Simulation summary

- Cl2OSr2 (Ibam): HSE06 theoretical minimum direct band gap 5.01 eV
- CoFeSi4 (Cmce), double counting: fixed, bands: r2scan, kelvin: 600: r²SCAN+DMFT at 600 K with a fixed double counting relative change in ρ at one-tenth of the assumed scattering rate 69 %
- schafarzikite-type zinc antimonite: r²SCAN+rVV10 total magnetic moment per atom 0.00 Bohr magnetons per atom
- GeSeS (Cc): Meep, on r²SCAN with the gap of HSE06 extinction ratio of the wire-grid polariser at a wavelength of 193 nm 32.2 dB, wire-grid polarizer transmittance at 193 nm 26 %
- Sc3SrTe6 (C2/m), (021) surface: PBEsol E_surf 0.41 J m-2
- zinc-blende GeSi (F-43m), (311) surface: r2SCAN (remark: may be polar) E_surf 1.53 J m-2
- beta-vanadia: a model fitted to full electron-phonon transport (PBEsol, on bands fitted to HSE06's) optimal orientation-averaged p-type S²σ from a model fitted to full e-ph matrix elements 3.9 μW/(cm K²)
- Br2Cs2ITl (P-3m1), (0001) surface: r2SCAN E_surf 0.15 J m-2
- YbBe2P2 (P-3m1), temperature: 300, grain: 50: Boltzmann equation in PET-OMat, on a structure that the potential relaxed and DFT didn't fractional contribution of the wave-like channel to κ_ph at T = 300 K from the BTE using a machine-learning potential (MLP) 0.60 %, τ_4ph⁻¹/τ_tot⁻¹ for heat-carrying phonons at T = 300 K (machine-learned potential, Boltzmann equation) 17.8 %, phonon mean free path at which the normalized cumulative κ_L reaches 0.5 (BTE with an MLFF, T = 300 K) 362.4 nm, lattice thermal conductivity along the a axis at 300 K from the Boltzmann transport equation with a machine learning interatomic potential 36.20 W/(m K), κ_lat along the b axis at 300 K from the phonon Boltzmann equation with a machine-learned potential 36.20 W/(m K), c-axis κ_lat at 300 K from Boltzmann transport with a machine-learned force field 17.28 W/(m K)
- Bi6TaO12 (R-3): r²SCAN+rVV10 total magnetic moment per atom 0.00 Bohr magnetons per atom
- MgZn2O3 (Cmc21), temperature: 300: r2SCAN lattice thermal conductivity along [001] at 300 K obtained by solving the BTE with r2SCAN force constants 29.88 W/(m K)
- KPd2Se3 (P-3m1): r²SCAN+rVV10 density 5.39 g/cm³, formation energy ΔE_cp relative to the most competing phases 8 meV/atom, cohesive energy 3.64 eV atom⁻¹
- CrTi2V2O8 (P1): r²SCAN+U average volume per atom 10.2 Å3/atom
- B4ScW (P2/m): r2SCAN average volume per atom 9.9 Å3/atom
- Cl4S2SnZn2 (P42/nmc): r²SCAN+rVV10 formation energy -1.08 eV atom⁻¹
- Sc2ZrMo2C5 (R3m): PBEsol with the coupling to phonons electronic heat capacity coefficient γ_el 24.56 mJ/(mol K²)
- magnesium germanium arsenide (MgGeAs2) (P-4m2): r2SCAN total magnetic moment per atom 0.00 Bohr magnetons per atom
- C20H56Br (C2), wavelength: 633, thickness: 10: r²SCAN, from the optical spectrum Drude plasma frequency 1.72 eV
- thallium antimony sulfide (TlSbS2) (P21/c): r2SCAN theoretical energy gap 1.16 eV; vs experiment: TlSbS2 (P-1): band gap 1.67 eV (direct)
- AlBLiMgNaTe5 (C2221): B3LYP total magnetic moment per atom 0.00 Bohr magnetons per atom
- Pb5Po2Te2 (P4/nmm): r²SCAN, for the best-conducting or the mean polarisation (remark: above a zero of ε1 at 0.29 eV that is too damped to count) E_pl of the lowest plasmon mode (best-conducting or average polarization) 13.91 eV
- B4 magnesium sulphide, temperature: 300: Boltzmann equation in r²SCAN+rVV10 isotropic average of the lattice thermal conductivity tensor at 300 K (Boltzmann transport, r2SCAN meta-GGA) 38.70 W/(m K), lowest directional κ_L at 300 K (r2SCAN+vdW) 37.8 W/(m K), ratio of κ_L in the most conductive direction to that in the least conductive at 300 K (Boltzmann transport, r²SCAN) 1.07, mean relative phonon linewidth at 300 K (BTE, r2SCAN) 0.66 %, off-diagonal share of the lattice thermal conductivity at 300 K from r2SCAN Boltzmann transport 0.20 %
- Bi3I6Te2Tl (P-1): HSE06 with spin-orbit coupling theoretical energy gap 0.83 eV
- Co4S3Sn6Te3 (R-3), temperature: 300: Boltzmann equation in r²SCAN r2SCAN direction-averaged lattice thermal conductivity κ_L at 300 K 1.3 W/(m K), worst-direction phonon thermal conductivity k_ph at 300 K (Boltzmann transport, r2SCAN) 1.29 W/(m K), ratio of κ_L in the most conductive direction to that in the least conductive at 300 K (Boltzmann transport, r²SCAN) 1.01, mean fractional phonon linewidth ⟨Γ/ω⟩ at T = 300 K from r²SCAN 1.5 %, off-diagonal share of the lattice thermal conductivity at 300 K from r2SCAN Boltzmann transport 15.21 %